First-principles data

Task: estimate the PBEsol ΔSCF on r2SCAN+rVV10 geometries result for a C atom (bonded to 3 H and C; one of 2 alike) of intact adsorbed Hf(MeCp)2Me(OMe) on am-SiO2 with a surface F concentration of 4.1 at./nm² (adsorbate coverage of 0.69 per nm²) (remark: not checked against measurements; one small patch, and a learned potential made the glass; the surface is metastable, as it has a lower form; partly dissociated, with a bond stretched by over 18%).
Answer: core-level C 1s binding-energy shift (relative to C bonded to 3 H and C in gaseous Hf(MeCp)2Me(OMe)) 0.17 eV

Q: What does PBEsol ΔSCF on r2SCAN+rVV10 geometries give for a C atom (in C3H7O; bonded to 3 H and C; one of 2 alike) of reacted iPrOH (split into C3H7O (on Ta) and H (on Ta)) on bare Ta(110) slab (adsorbate coverage of 0.81 per nm²) (remark: not checked against measurements; other products may be lower)?
A: The core-level C 1s binding-energy shift (relative to C bonded to 3 H and C in gaseous iPrOH, a mean over 2 such atoms, after adding the adsorbate-free surface's work function) is -0.99 eV.

Task: estimate the PBEsol ΔSCF on r2SCAN+rVV10 geometries result for a C atom (in C5HF6O2; bonded to O and 2 C; one of 2 alike) of reacted hexafluoroacetylacetone (enol) (split into C5HF6O2 (on Hf) and H (on O)) on surface-fluorinated monoclinic HfO2(001) bearing 7.6 bridging fluorine atoms per square nanometer (adsorbate coverage of 0.95 per nm²) (remark: not checked against measurements; one of several forms of this termination; the surface is metastable, as it has a lower form; other products may be lower; less sure, as electrons probably drifted into a level that the hole pulls down).
Answer: core-level C 1s binding-energy shift (relative to C bonded to O and 2 C in gaseous Hhfac, a mean over 2 such atoms) -1.14 eV

Task: estimate the HSE06 ΔSCF on r2SCAN+rVV10 geometries result for a C atom (in C6H6N; bonded to H and 2 C, and to Zr of the surface) of the adsorbed product of the step OH* + aniline → NHPh* + H2O on hydroxylated (-111) surface of monoclinic ZrO2 with 4.5 bridging OH groups per nm² (adsorbate coverage of 0.75 per nm²) (remark: not checked against measurements; the product may have lower forms).
Answer: core-level C 1s binding-energy shift (relative to C bonded to H and 2 C in gaseous aniline, C-C 1.39 to 1.40 Å) -1.40 eV